Simulation summary

1. LaPtGa2Al in Imm2: r²SCAN 5d-projected electron count per La site in the occupied bands 2.1, occupied La 5d band center relative to the Fermi level -2.36 eV, 4f-projected electron count per La site in the occupied bands 0.2, occupied La 4f band center relative to the Fermi level -1.65 eV, 5d-projected electron count per Pt site in the occupied bands 9.0, occupied Pt 5d band center relative to the Fermi level -3.74 eV
2. monoclinic Y$_2$Sc$_3$Sb$_2$ in C2/m: r²SCAN+rVV10 ρλ figure of merit along the worst transport axis 136 ×10⁻¹⁶ Ω m²
3. rhombohedral BaTa$_2$V$_2$O$_{11}$ in R$\bar{3}$m: r²SCAN shear modulus of elasticity 44.0 GPa, Young's modulus E 114 GPa, Poisson's ratio (μ) 0.30, ρ 5.13 g/cc, bulk modulus B 91.4 GPa, elastic anisotropy (universal index) 0.52
4. orthorhombic SrLu$_2$O$_4$ in Pnma: r²SCAN principal EFG component V$_{zz}$ at the Sr site -2.99 ×10²¹ V/m², EFG asymmetry parameter η at the Sr site 0.18, Sr quadrupolar coupling constant C$_Q$ (absolute value) 22.1 MHz, Sr NQR frequency ν$_{NQR}$ (highest line) 3.67 MHz
5. trigonal MgPd$_2$CuGa$_2$ in P$\bar{3}$m1: r²SCAN principal EFG component V$_{zz}$ at the Ga site 1.05 ×10²¹ V/m², EFG asymmetry parameter η at the Ga site 0.00, Ga quadrupolar coupling constant C$_Q$ (absolute value) 4.36 MHz, Ga NQR frequency ν$_{NQR}$ (highest line) 2.18 MHz
6. tetragonal NbVSn in I4mm: r²SCAN Nb-4d N(E$_F$) per eV per Nb atom 0.54, V-3d N(E$_F$) per eV per V atom 0.60, Sn-5s N(E$_F$) per eV per Sn atom 0.012, Sn-5p N(E$_F$) per eV per Sn atom 0.067
7. monoclinic V$_2$WO$_8$ in Cm: r²SCAN calculated E$_g$^dir 1.94 eV, calculated band-gap energy (incl. SOC) 1.62 eV
8. orthorhombic BaPtCuIn$_5$ in Imm2: r²SCAN Im ε$_{inter}$ at ħω = 3 eV 11, Im ε$_{inter}$ at ħω = 5 eV 5.0
9. triclinic C$_{28}$H$_{14}$F$_{10}$N$_4$ in P$\bar{1}$: r²SCAN+rVV10 mean C Bader volume 9.4 Å3, mean H Bader volume 6.6 Å3, mean N Bader volume 15.0 Å3, mean F Bader volume 15.4 Å3
10. monoclinic Y$_3$PtSi$_3$ in C2/m: r²SCAN mean Bader charge on yttrium atoms 1.60 e, mean Bader charge on platinum atoms -1.75 e, mean Bader charge on silicon atoms -1.02 e
11. Ho2GeI2 in R-3m: r²SCAN+rVV10 first-neighbor distance r(Ho–Ge) 2.86 Å, first-neighbor distance r(Ho–I) 3.13 Å
12. orthorhombic La$_2$Zn$_3$ in Fdd2: r²SCAN bare plasma frequency ω$_{pl}$ 2.39 eV, r.m.s. Fermi speed 2.30 ×10⁵ m/s, ρλ 20.9 ×10⁻¹⁶ Ω m², ħω_p,min 2.13 eV, maximum plasma energy ħω_p 2.65 eV, resistivity–mean free path product along the best axis 17.4 ×10⁻¹⁶ Ω m²
13. triclinic C$_6$H$_8$IN$_3$O$_2$ in P$\bar{1}$: r²SCAN+rVV10 shifted to the HSE06 gap refractive index at 589 nm at 34° to the c axis 1.59, refractive index for 589 nm light polarised at an angle of 23° to the b-axis 1.98, principal refractive index at 589 nm (44° from a) 2.11
14. YVFe2 in P4/mmm: r²SCAN mean Y Bader volume 16.3 Å3, mean V Bader volume 11.6 Å3, mean Fe Bader volume 18.8 Å3
15. trigonal BaHg$_2$F$_6$ in P$\bar{3}$1m: r²SCAN principal EFG component V$_{zz}$ at the Ba site -0.27 ×10²¹ V/m², EFG asymmetry parameter η at the Ba site 0.00, Ba quadrupolar coupling constant C$_Q$ (absolute value) 1.52 MHz, Ba NQR frequency ν$_{NQR}$ (highest line) 0.762 MHz, principal EFG component V$_{zz}$ at the F site -6.60 ×10²¹ V/m², EFG asymmetry parameter η at the F site 0.37
16. monoclinic Co$_5$Ir in C2/m: r²SCAN mean Co Bader volume 10.6 Å3, mean Ir Bader volume 17.0 Å3
17. Mg2AgIn in I4/mmm: r²SCAN Im ε$_{inter}$ at ħω = 0.5 eV 116, Im ε$_{inter}$ at ħω = 0.75 eV 65, Im ε$_{inter}$ at ħω = 1 eV 37, Im ε$_{inter}$ at ħω = 1.25 eV 27, Im ε$_{inter}$ at ħω = 1.5 eV 20, Im ε$_{inter}$ at ħω = 2 eV 20
18. tetragonal SrRh$_2$SnP in P4/nmm: r²SCAN mean Bader charge on strontium atoms 1.39 e, mean Bader charge on rhodium atoms -0.59 e, mean Bader charge on tin atoms 0.21 e, mean Bader charge on phosphorus atoms -0.42 e
19. orthorhombic Zr$_6$PtC$_4$ in Cmcm: r²SCAN first-neighbor distance r(Zr–C) 2.26 Å, first-neighbor distance r(Zr–Pt) 2.64 Å
20. cubic LiVOsGe in F$\bar{4}$3m: r²SCAN formation energy relative to the convex hull 0.0 meV per atom, atomisation energy per atom 4.93 eV atom⁻¹, ρ 10.2 g/cc, formation energy per atom including spin-orbit coupling -0.357 eV atom⁻¹
21. rhombohedral Y$_2$Cu$_{12}$Al$_5$ in R$\bar{3}$m: r²SCAN principal EFG component V$_{zz}$ at the Y site 1.53 ×10²¹ V/m², EFG asymmetry parameter η at the Y site 0.00
22. monoclinic Ca$_8$Ni$_2$Zn in Cm: r²SCAN first-neighbor distance r(Ca–Ni) 2.91 Å, first-neighbor distance r(Ca–Zn) 3.15 Å
23. monoclinic Sr$_3$Au$_2$Ge$_2$ in C2/m: r²SCAN average interband ε₂ between 800 and 2500 nm 17
24. (NH4)2TiF5 in Pnma: r²SCAN+U+rVV10 first-neighbor distance r(N–H) 1.02 Å, first-neighbor distance r(H–F) 1.83 Å, first-neighbor distance r(Ti–F) 1.89 Å